Crystal	Symmetry	Functional	Result
CrFeV₆	#65	r2SCAN	plasma frequency ω_p 4.68 eV; RMS Fermi velocity 3.75 ×10⁵ m/s; ρλ 9.21 ×10⁻¹⁶ Ω m²; minimum plasma energy ħω_p 3.86 eV; largest principal plasma frequency 5.33 eV; figure of merit ρλ along the optimal transport axis 7.27 ×10⁻¹⁶ Ω m²
Zr6PdAl2	P-62m	r2SCAN	V_zz at the Pd nucleus 19.0 ×10²¹ V/m²; asymmetry parameter of the electric field gradient at Pd 0.00; absolute value of the nuclear quadrupole coupling constant of palladium 303 MHz; max. NQR freq. (Pd) 90.9 MHz; V_zz at the Al nucleus 3.25 ×10²¹ V/m²; asymmetry parameter of the electric field gradient at Al 0.00
AuCa₅Pt₄	#123	r2SCAN	⟨q_Bader⟩(Ca) 1.37 e; ⟨q_Bader⟩(Pt) -1.43 e; ⟨q_Bader⟩(Au) -1.15 e
Bi₂Pd₈Pt	#71	r2SCAN	ε_1 at 633 nm -11; imaginary relative permittivity (2nk) at 633 nm 21
Zr2AuZn2	C2/m	r2SCAN	worst-axis ρ_0λ 23.0 ×10⁻¹⁶ Ω m²
CoGe₂IrMn₂Ti₂	#115	r2SCAN	modulus of rigidity (G) 126 GPa; elastic modulus (E) 320 GPa; negative ratio of transverse to axial strain 0.27; ρ 9.86 g/cc; B 230 GPa; universal anisotropy index A^U 0.01
FePt4Cu3	P4/mmm	r2SCAN	Fermi-level DOS projected onto Fe 3d orbitals (per eV per Fe atom) 0.19; Fermi-level DOS projected onto Pt 5d orbitals (per eV per Pt atom) 0.28; Fermi-level DOS projected onto Cu 3d orbitals (per eV per Cu atom) 0.15
MoO₄Sc	#60	r2SCAN+U	modulus of rigidity (G) 84.9 GPa; elastic modulus (E) 221 GPa; negative ratio of transverse to axial strain 0.30; ρ 4.92 g/cc; B 184 GPa; universal anisotropy index A^U 0.56